Computed values

* Ba2FO3Sc in I4mm, tetragonal, K_Ba center, site 2a at 0 0 0: r²SCAN with HSE06 band edges (remark: further charges may be stable) zero-phonon transition energy for electron capture by the q = 0 defect 4.37 eV, lattice reorganization energy λ (e⁻ capture, initial q = 0) 0.84 eV, mean energy of the phonons coupled to electron capture by a center of charge 0 54 meV, lower-bound Huang-Rhys factor for capture of an electron by the defect with charge 0 15.5, classical barrier for nonradiative electron capture in the 0 charge state 3.71 eV, emission maximum assuming radiative electron capture by a center of charge 0 3.53 eV
* 10H-SZn, Zn_S center, site 2a at 0 0 0.28: r²SCAN with HSE06 band edges zero-phonon line for hole capture in charge state +1 1.74 eV, Franck–Condon shift for hole capture at charge +1 0.56 eV, average phonon energy ⟨ħω⟩ for hole trapping at a defect of charge +1 26 meV, lower bound on the Huang–Rhys factor S for hole capture in charge state +1 21.5, ΔEb (classical, nonradiative hole capture, q = +1) 0.62 eV, Eem (radiative h⁺ capture, initial charge +1) 1.18 eV
* alumotantite (AlO4Ta), Si_Al center: r²SCAN with HSE06 band edges (remark: further charges may be stable) zero-phonon line for hole capture in charge state 0 4.47 eV, Franck–Condon shift for hole capture at charge 0 0.78 eV, average phonon energy ⟨ħω⟩ for hole trapping at a defect of charge 0 93 meV, lower bound on the Huang–Rhys factor S for hole capture in charge state 0 8.4, ΔEb (classical, nonradiative hole capture, q = 0) 4.38 eV, Eem (radiative h⁺ capture, initial charge 0) 3.69 eV
* ordered Mg0.75Zn0.25O in P4/mmm, tetragonal, V_O center, site 1d at 0.5 0.5 0.5: r²SCAN with HSE06 band edges zero-phonon transition energy for electron capture by the q = +2 defect 2.37 eV, lattice reorganization energy λ (e⁻ capture, initial q = +2) 1.00 eV, mean energy of the phonons coupled to electron capture by a center of charge +2 57 meV, lower-bound Huang-Rhys factor for capture of an electron by the defect with charge +2 17.5, classical barrier for nonradiative electron capture in the +2 charge state 0.47 eV, emission maximum assuming radiative electron capture by a center of charge +2 1.37 eV
* AlO6TeY in P-31c, trigonal, V_Al center: r²SCAN with HSE06 band edges zero-phonon transition energy for electron capture by the q = -2 defect 3.04 eV, lattice reorganization energy λ (e⁻ capture, initial q = -2) 1.45 eV, mean energy of the phonons coupled to electron capture by a center of charge -2 56 meV, lower-bound Huang-Rhys factor for capture of an electron by the defect with charge -2 26.1, classical barrier for nonradiative electron capture in the -2 charge state 0.43 eV, emission maximum assuming radiative electron capture by a center of charge -2 1.59 eV
* monoclinic O4WZn, Nb_W center: r²SCAN with HSE06 band edges (remark: further charges may be stable) zero-phonon transition energy for electron capture by the q = 0 defect 3.53 eV, lattice reorganization energy λ (e⁻ capture, initial q = 0) 1.05 eV, mean energy of the phonons coupled to electron capture by a center of charge 0 51 meV, lower-bound Huang-Rhys factor for capture of an electron by the defect with charge 0 20.4, classical barrier for nonradiative electron capture in the 0 charge state 1.47 eV, emission maximum assuming radiative electron capture by a center of charge 0 2.48 eV
* CdMgP4Si2 in I-4, tetragonal, As_Si center, site 2d at 0 0.5 0.75: r²SCAN with HSE06 band edges zero-phonon line for hole capture in charge state 0 1.61 eV, Franck–Condon shift for hole capture at charge 0 0.22 eV, average phonon energy ⟨ħω⟩ for hole trapping at a defect of charge 0 38 meV, lower bound on the Huang–Rhys factor S for hole capture in charge state 0 5.8, ΔEb (classical, nonradiative hole capture, q = 0) 2.22 eV, Eem (radiative h⁺ capture, initial charge 0) 1.39 eV
* Rb4Th2(P2Se6)3 in P-1, Rb vacancy, site 2i at 0.3 0.83 0.65: r²SCAN+rVV10 with HSE06 band edges (remark: further charges may be stable) zero-phonon transition energy for electron capture by the q = 0 defect 1.73 eV, lattice reorganization energy λ (e⁻ capture, initial q = 0) 0.57 eV, mean energy of the phonons coupled to electron capture by a center of charge 0 27 meV, lower-bound Huang-Rhys factor for capture of an electron by the defect with charge 0 21.1, classical barrier for nonradiative electron capture in the 0 charge state 0.59 eV, emission maximum assuming radiative electron capture by a center of charge 0 1.16 eV
* AgBiF4 in P4/mmm, tetragonal, S_F center: r²SCAN with HSE06 band edges zero-phonon transition energy for electron capture by the q = 0 defect 1.95 eV, lattice reorganization energy λ (e⁻ capture, initial q = 0) 1.07 eV, mean energy of the phonons coupled to electron capture by a center of charge 0 34 meV, lower-bound Huang-Rhys factor for capture of an electron by the defect with charge 0 31.2, classical barrier for nonradiative electron capture in the 0 charge state 0.18 eV, emission maximum assuming radiative electron capture by a center of charge 0 0.89 eV
* Ca3Ga2P4 in C2/c, P on Ga's site: r²SCAN with HSE06 band edges (remark: further charges may be stable) zero-phonon line for hole capture in charge state -2 1.01 eV, Franck–Condon shift for hole capture at charge -2 0.43 eV, average phonon energy ⟨ħω⟩ for hole trapping at a defect of charge -2 26 meV, lower bound on the Huang–Rhys factor S for hole capture in charge state -2 16.5, ΔEb (classical, nonradiative hole capture, q = -2) 0.19 eV, Eem (radiative h⁺ capture, initial charge -2) 0.58 eV
* Rb2S4SrTh in P2/m, monoclinic, V_Th center: r²SCAN+rVV10 with HSE06 band edges (remark: further charges may be stable) zero-phonon line for hole capture in charge state -1 1.95 eV, Franck–Condon shift for hole capture at charge -1 1.56 eV, average phonon energy ⟨ħω⟩ for hole trapping at a defect of charge -1 11 meV, lower bound on the Huang–Rhys factor S for hole capture in charge state -1 145.6, ΔEb (classical, nonradiative hole capture, q = -1) 0.02 eV
* Al4BaS7 in Pmn21, orthorhombic, K_Ba center: r²SCAN with HSE06 band edges zero-phonon transition energy for electron capture by the q = 0 defect 3.27 eV, lattice reorganization energy λ (e⁻ capture, initial q = 0) 0.60 eV, mean energy of the phonons coupled to electron capture by a center of charge 0 41 meV, lower-bound Huang-Rhys factor for capture of an electron by the defect with charge 0 14.6, classical barrier for nonradiative electron capture in the 0 charge state 2.95 eV, emission maximum assuming radiative electron capture by a center of charge 0 2.67 eV
* Ca2O6SbSc in P21/c, monoclinic, Fe_Sc center: r²SCAN with HSE06 band edges (remark: further charges may be stable) zero-phonon line for hole capture in charge state -1 3.85 eV, Franck–Condon shift for hole capture at charge -1 0.84 eV, average phonon energy ⟨ħω⟩ for hole trapping at a defect of charge -1 76 meV, lower bound on the Huang–Rhys factor S for hole capture in charge state -1 11.0, ΔEb (classical, nonradiative hole capture, q = -1) 2.71 eV, Eem (radiative h⁺ capture, initial charge -1) 3.02 eV
* Al2Ba3F12 in Pnnm, orthorhombic, O_F center, site 4f at 0 0.5 0.37: r²SCAN with HSE06 band edges zero-phonon transition energy for electron capture by the q = 0 defect 6.07 eV, lattice reorganization energy λ (e⁻ capture, initial q = 0) 2.03 eV, mean energy of the phonons coupled to electron capture by a center of charge 0 63 meV, lower-bound Huang-Rhys factor for capture of an electron by the defect with charge 0 32.3, classical barrier for nonradiative electron capture in the 0 charge state 2.01 eV, emission maximum assuming radiative electron capture by a center of charge 0 4.04 eV
* smithsonite (CO3Zn) in R-3c, rhombohedral, V_O center: r²SCAN with HSE06 band edges zero-phonon transition energy for electron capture by the q = +1 defect 3.37 eV, lattice reorganization energy λ (e⁻ capture, initial q = +1) 1.73 eV, mean energy of the phonons coupled to electron capture by a center of charge +1 93 meV, classical barrier for nonradiative electron capture in the +1 charge state 0.39 eV, emission maximum assuming radiative electron capture by a center of charge +1 1.64 eV, full width at half maximum of the emission band at 300 K for electron capture at charge +1 0.97 eV
* Ag2BeS4Si in I-4, tetragonal, P_Si center: r²SCAN with HSE06 band edges (remark: further charges may be stable) zero-phonon line for hole capture in charge state -1 2.09 eV, Franck–Condon shift for hole capture at charge -1 0.66 eV, average phonon energy ⟨ħω⟩ for hole trapping at a defect of charge -1 34 meV, ΔEb (classical, nonradiative hole capture, q = -1) 0.77 eV, Eem (radiative h⁺ capture, initial charge -1) 1.43 eV, PL band width W(300 K) for hole capture by the -1 state 0.46 eV
* Bi2Se3 in C2/m, Ni on Bi's site, site 4i at 0.02 0 0.29: r²SCAN+rVV10 with HSE06 band edges zero-phonon transition energy for electron capture by the q = 0 defect 0.43 eV, lattice reorganization energy λ (e⁻ capture, initial q = 0) 0.39 eV, mean energy of the phonons coupled to electron capture by a center of charge 0 16 meV, lower-bound Huang-Rhys factor for capture of an electron by the defect with charge 0 24.8, classical barrier for nonradiative electron capture in the 0 charge state 0.00 eV
* perovskite O3ScY, Mg_Sc center: r²SCAN with HSE06 band edges zero-phonon transition energy for electron capture by the q = 0 defect 5.56 eV, lattice reorganization energy λ (e⁻ capture, initial q = 0) 1.10 eV, mean energy of the phonons coupled to electron capture by a center of charge 0 52 meV, lower-bound Huang-Rhys factor for capture of an electron by the defect with charge 0 21.2, classical barrier for nonradiative electron capture in the 0 charge state 4.54 eV, emission maximum assuming radiative electron capture by a center of charge 0 4.47 eV
* delafossite CuRhO2 in R-3m, interstitial H: r²SCAN with HSE06 band edges zero-phonon transition energy for electron capture by the q = +1 defect 1.77 eV, lattice reorganization energy λ (e⁻ capture, initial q = +1) 1.14 eV, emission maximum assuming radiative electron capture by a center of charge +1 0.63 eV, full width at half maximum of the emission band at 300 K for electron capture at charge +1 0.59 eV
* Cl3I in P21/c, monoclinic, S_Cl center, site 4e at 0.29 0.08 0.32: r²SCAN+rVV10 with HSE06 band edges zero-phonon transition energy for electron capture by the q = 0 defect 1.24 eV, lattice reorganization energy λ (e⁻ capture, initial q = 0) 0.76 eV, mean energy of the phonons coupled to electron capture by a center of charge 0 26 meV, lower-bound Huang-Rhys factor for capture of an electron by the defect with charge 0 29.5, classical barrier for nonradiative electron capture in the 0 charge state 0.08 eV
* Ge2N6Sr5 in C2/c, monoclinic, Ge_N center, site 8f at 0.22 0.07 0.44: r²SCAN with HSE06 band edges (remark: further charges may be stable) zero-phonon line for hole capture in charge state -1 1.65 eV, Franck–Condon shift for hole capture at charge -1 0.52 eV, average phonon energy ⟨ħω⟩ for hole trapping at a defect of charge -1 48 meV, lower bound on the Huang–Rhys factor S for hole capture in charge state -1 10.9, ΔEb (classical, nonradiative hole capture, q = -1) 0.62 eV, Eem (radiative h⁺ capture, initial charge -1) 1.14 eV
* As2GeO4 in P21/c, monoclinic, F_O center, site 4e at 0.17 0.7 0.52: r²SCAN with HSE06 band edges (remark: further charges may be stable) zero-phonon transition energy for electron capture by the q = +1 defect 2.16 eV, lattice reorganization energy λ (e⁻ capture, initial q = +1) 1.59 eV, mean energy of the phonons coupled to electron capture by a center of charge +1 27 meV, lower-bound Huang-Rhys factor for capture of an electron by the defect with charge +1 59.6, classical barrier for nonradiative electron capture in the +1 charge state 0.05 eV
* Au2O4Sr in I41/a, tetragonal, F_O center: r²SCAN with HSE06 band edges (remark: further charges may be stable) zero-phonon line for hole capture in charge state 0 1.89 eV, Franck–Condon shift for hole capture at charge 0 0.68 eV, average phonon energy ⟨ħω⟩ for hole trapping at a defect of charge 0 38 meV, lower bound on the Huang–Rhys factor S for hole capture in charge state 0 17.8, ΔEb (classical, nonradiative hole capture, q = 0) 0.54 eV, Eem (radiative h⁺ capture, initial charge 0) 1.21 eV
* O2Si in C2221, orthorhombic, N_O center, site 4b at 0 0.15 0.25: r²SCAN with HSE06 band edges zero-phonon transition energy for electron capture by the q = 0 defect 3.77 eV, lattice reorganization energy λ (e⁻ capture, initial q = 0) 1.33 eV, mean energy of the phonons coupled to electron capture by a center of charge 0 100 meV, lower-bound Huang-Rhys factor for capture of an electron by the defect with charge 0 13.3, classical barrier for nonradiative electron capture in the 0 charge state 1.12 eV, emission maximum assuming radiative electron capture by a center of charge 0 2.44 eV